Computed values

Task: estimate the GW (G₀W₀@r2SCAN) result for Mg2B2O5 [P21/c].
Answer: calculated VBM–CBM gap 8.94 eV

Task: estimate the HSE result for PtBaN [P42/mmc].
Answer: calculated VBM–CBM gap 0.00 eV

Q: What does HSE give for Cs3Nd2SmS6 [C2/m] (remark: 4f levels left out)?
A: The calculated VBM–CBM gap is 2.99 eV.

Q: What does HSE give for NaNpSn2Cl8 [P-1]?
A: The calculated VBM–CBM gap is 3.21 eV.

Q: What does HSE give for VSr2Cl6 [P21/c]?
A: The calculated VBM–CBM gap is 4.41 eV.

Q: What does HSE give for ZnAsF7 [Imma]?
A: The calculated VBM–CBM gap is 6.34 eV.

Q: What does HSE give for CaZrN2 [R-3m]?
A: The calculated VBM–CBM gap is 1.40 eV.

Q: What does r2SCAN+rVV10 give for Cs2CeSnSe4 [P2/m]?
A: The calculated VBM–CBM gap is 0.26 eV.

Task: estimate the HSE result for Rb6I2BrCl2 [C2/m].
Answer: calculated VBM–CBM gap 0.00 eV

Q: What does r²SCAN give for In7Sc [Fm-3m]?
A: The calculated VBM–CBM gap is 0.00 eV.

Q: What does HSE give for ordered Ge0.1875Si0.8125 [P1]?
A: The calculated VBM–CBM gap is 1.10 eV.

Q: What does HSE give for JDF-L1 (Na2TiSi4O11·2H2O)?
A: The calculated VBM–CBM gap is 6.24 eV.

Task: estimate the r²SCAN result for V2Pd8Si [Immm].
Answer: calculated VBM–CBM gap 0.00 eV

Q: What does HSE give for AlScSe3 [Ama2]?
A: The calculated VBM–CBM gap is 2.39 eV.

Task: estimate the HSE result for YSe [P63/mmc].
Answer: calculated VBM–CBM gap 0.00 eV
Experimentally, YSe (Fm-3m) has a band gap of 0 eV (a metal, no gap).

Task: estimate the HSE result for Bi4Ba5 [Cmce].
Answer: calculated VBM–CBM gap 0.41 eV

Task: estimate the r²SCAN result for BiFe3Y3 [P63/m].
Answer: calculated VBM–CBM gap 0.00 eV

Task: estimate the HSE result for SnPbCa2S4 [P2/m].
Answer: calculated VBM–CBM gap 2.04 eV

Task: estimate the HSE result for BeAgPO4 [I-4].
Answer: calculated VBM–CBM gap 4.55 eV

Q: What does r²SCAN give for BiZrHfAs [P-3m1]?
A: The calculated VBM–CBM gap is 0.00 eV.

Q: What does HSE give for C32H36N2O4S2 [P-1]?
A: The calculated VBM–CBM gap is 2.74 eV.

Q: What does HSE give for ZnP2N4 [R-3]?
A: The calculated VBM–CBM gap is 5.92 eV.

Task: estimate the HSE result for Cu2Ga2TeSe3 [C2].
Answer: calculated VBM–CBM gap 1.29 eV

Task: estimate the r²SCAN result for IrTa6Sb [Pm-3].
Answer: calculated VBM–CBM gap 0.00 eV

Q: What does r²SCAN give for Pt3La3Ca [R-3]?
A: The calculated VBM–CBM gap is 0.00 eV.

Q: What does HSE give for RuCu2YCeSr2O10 [I4mm]?
A: The calculated VBM–CBM gap is 0.88 eV.

Q: What does HSE give for C9H11FN2O3 [P-1]?
A: The calculated VBM–CBM gap is 4.12 eV.

Q: What does HSE give for MgRbCs2F6 [Fm-3m]?
A: The calculated VBM–CBM gap is 0.71 eV.

Q: What does HSE give for BaEuCN2Br2 [Cm]?
A: The calculated VBM–CBM gap is 3.11 eV.

Task: estimate the HSE result for C8H6Br2HgN4 [P21/c].
Answer: calculated VBM–CBM gap 3.14 eV

Q: What does HSE give for Mo3CsSe3 [P63/m]?
A: The calculated VBM–CBM gap is 0.00 eV.

Q: What does GW (G₀W₀@r2SCAN) give for cristobalite-like GeSe2 [I-42d]?
A: The calculated VBM–CBM gap is 2.77 eV.
As measured, GeSe2 (amorphous) has an optical gap of 2.2 eV (optical absorption).